Computed values

crystal  symmetry  system  theory  cubic anharmonicity of the forces at classical thermal amplitudes as a percentage of the harmonic term  four-phonon scattering as a percentage of all scattering of heat-carrying phonons  coherences' conductivity κC as a percentage of total lattice thermal conductivity
In1 Ir2 Sb1 Ta2  I-42d  at a temperature of 600 K  r²SCAN  17  7  5